First-principles data

HfZrIrP (Pm) by DFT (PBE) -> mean distance from the Ir site to its 2 nearest neighbours 2.513 Å